According to PBE, Ge3Si5 (space group Amm2, No. 38) (+1% biaxial strain parallel to (100)) (remark: doubtful: the result may have an error that comes from the set-up or the analysis) has a conduction-band effective mass of 0.17 m_e.
At the rev-vdW-DF2 level, CdZn3Te4 (space group P-43m, No. 215) shows a conduction-band effective mass of 0.06 m_e.
At the LDA level, ScSnSe2I (space group I-4m2, No. 119) shows a conduction-band effective mass of 0.18 m_e.
According to PBE+D3(BJ), Bi4O4Cl3Br (space group Amm2, No. 38) (+1.5% biaxial strain parallel to (001)) has a conduction-band effective mass of 0.39 m_e.
According to PBE, Li2TaNbO6 (space group C2, No. 5) (uniaxial strain ε = -2% along [010]) has a conduction-band effective mass of 1.53 m_e.
According to PBEsol, In5ScN6 (space group P31m, No. 157) has a conduction-band effective mass of 0.12 m_e.
According to r2SCAN, rutile tin(IV) oxide (space group P4_2/mnm, No. 136) (+1.5% biaxial strain parallel to (110)) has a conduction-band effective mass of 0.20 m_e. Measurements on unstrained SnO2 (P42/mnm) find an electron mass of 0.3 m_e (density-of-states).
According to LAK, HfSiC2 (space group P3m1, No. 156) has a conduction-band effective mass of 0.69 m_e.
At the r2SCAN level, K2TaBiO6 (space group Fm-3m, No. 225) shows a conduction-band effective mass of 0.27 m_e.
At the PBE level, MgCdZnSe3 (space group P3m1) shows a conduction-band effective mass of 0.11 m_e.
At the PBE+D3(BJ) level, Hf2Zr2SnS10 (space group P-3m1, No. 164) (-0.75% biaxial strain parallel to (0001)) shows a conduction-band effective mass of 0.57 m_e.
At the LAK level, TiO2-II (space group Pbcn) (+0.8% uniaxial strain along [001]) (remark: doubtful) shows a conduction-band effective mass of 2.09 m_e. Experiment gives unstrained TiO2 (anatase, I41/amd) an electron mass of 1 m_e (smallest effective mass, slightly oxygen-deficient).
According to PBE, Zr3TiO8 (space group I-42m, No. 121) (remark: doubtful) has a conduction-band effective mass of 2.75 m_e.
According to PBEsol, NaMgAlO3 (space group C2/c, No. 15) has a conduction-band effective mass of 0.34 m_e.
According to PBEsol, a sheet of Mo2S3Se has a conduction-band effective mass of 0.52 m_e.
According to RPBE, Si2GeO6 (space group C2, No. 5) has a conduction-band effective mass of 0.67 m_e.
According to PBE, AuBS2 (space group I-42d, No. 122) has a conduction-band effective mass of 0.21 m_e.
According to optB86b-vdW, monoclinic aluminum orthoniobate (space group C2/m, No. 12) (remark: doubtful) has a conduction-band effective mass of 1.39 m_e.
According to RPBE, cubic Cs3Sb (space group Fm-3m) (+1.2% uniaxial strain along [110]) has a conduction-band effective mass of 0.21 m_e.
At the PBEsol level, vacancy-ordered double perovskite Cs2SnCl6 (space group Fm-3m) (+2.4% uniaxial strain along [001], other dimensions held) shows a conduction-band effective mass of 0.57 m_e.
According to PBEsol, Zn3SeTe2 (space group I-4m2, No. 119) has a conduction-band effective mass of 0.08 m_e.
At the LDA level, ZnCdGaAl3O8 (space group R3m, No. 160) (+1.5% (0001) biaxial strain, out-of-plane dimension fixed) shows a conduction-band effective mass of 0.29 m_e.
At the PBE level, LaLuAl2O6 (space group I-42m, No. 121) (uniaxial strain ε = -2% along [110]) shows a conduction-band effective mass of 0.73 m_e.
At the PBE+D3 level, GaAl3O6 (space group R3, No. 146) shows a conduction-band effective mass of 0.37 m_e.
According to PBE, HfZrO4 (space group Pc) has a conduction-band effective mass of 2.00 m_e.
According to PBEsol, Cs3LuCl3Br3 (space group R3m, No. 160) has a conduction-band effective mass of 0.42 m_e.
At the PBE level, In5AlP6 (space group P-4m2) (-1.2% uniaxial strain along [001]) shows a conduction-band effective mass of 0.07 m_e.
At the LDA level, MgCdZn2O4 (space group Cm, No. 8) shows a conduction-band effective mass of 0.14 m_e.
According to PW91, Au4SSe (space group Amm2, No. 38) (remark: doubtful: the gap is so narrow that the bands may be inverted) has a conduction-band effective mass of 0.11 m_e.
According to optB88-vdW, BaSrTi2O6 (space group Fm-3m) (+1.12% shear strain between [001] and [110]) has a conduction-band effective mass of 0.60 m_e.
At the r2SCAN level, KCa4AsO3 (space group P-6m2, No. 187) shows a conduction-band effective mass of 0.42 m_e.
At the r2SCAN level, InGaAlN3 (space group P3m1, No. 156) shows a conduction-band effective mass of 0.19 m_e.